{"compound": "(11-20) ordered Ta0.5Nb0.5C surface", "space_group": "P-6m2", "system": "film thickness 7.5 Å", "method": "DFT (LDA)", "work function [eV]": 4.10}
{"compound": "MgZn5S6", "space_group": "Cm", "method": "DFT (PBE)", "lattice constant a [Å]": 14.36, "lattice constant b [Å]": 3.876, "lattice constant c [Å]": 9.243}